r²SCAN gives Lu2CrTh3O12 [P-42m, tetragonal] a density of 8.67 g/cm³, an energy above competing phases of 5 meV/atom and a cohesive energy of 7.13 eV/atom.
r²SCAN gives Na4Pd2O [Pmma, orthorhombic] a density of 4.36 g/cm³, an energy above competing phases of 172 meV/atom, a cohesive energy of 2.68 eV/atom and a states at Fermi level of 0.31 per eV per atom.
r²SCAN+D4 gives LiCuS [R-3m, rhombohedral] a density of 3.98 g/cm³.
r²SCAN+rVV10 gives AuBiSb [P213, cubic] a density of 11.08 g/cm³, a cohesive energy of 3.08 eV/atom and a states at Fermi level of 0.451 per eV per atom.
r²SCAN gives HfTa2C3 [Immm, orthorhombic] a density of 13.87 g/cm³, an energy above competing phases of 4 meV/atom, a cohesive energy of 8.37 eV/atom and a states at Fermi level of 0.26 per eV per atom.
r²SCAN gives ScMg3B8 [P6/mmm, hexagonal] a density of 2.93 g/cm³, an energy above competing phases of -14 meV/atom, a cohesive energy of 5.27 eV/atom and a states at Fermi level of 0.15 per eV per atom.
r²SCAN gives NaSr2Ta3O9 [P-3c1, trigonal] a density of 7.68 g/cm³, an energy above competing phases of 24 meV/atom, a cohesive energy of 6.66 eV/atom and a states at Fermi level of 0.19 per eV per atom.
r²SCAN predicts that LiSr4Mg7ON7 [P3m1] has a density of 3.78 g/cm³, an energy above competing phases of 47 meV/atom and a cohesive energy of 3.88 eV/atom.
r²SCAN+rVV10 gives Ag2HgSiTeS3 [Cm, monoclinic] a density of 5.84 g/cm³, an energy above competing phases of 68 meV/atom and a cohesive energy of 3.27 eV/atom.
r²SCAN predicts that Zr5TiN6 [C2/m, monoclinic] has a density of 6.97 g/cm³, an energy above competing phases of 44 meV/atom, a cohesive energy of 7.05 eV/atom and a states at Fermi level of 0.36 per eV per atom.
rev-vdW-DF2 gives SrSn2Sb2 [R-3m, rhombohedral] a density of 5.79 g/cm³, an energy above competing phases of -25 meV/atom and a states at Fermi level of 0.04 per eV per atom.
r²SCAN gives CsRbWO2F4 [Ama2, orthorhombic] a density of 5.24 g/cm³, an energy above competing phases of 7 meV/atom and a cohesive energy of 4.96 eV/atom.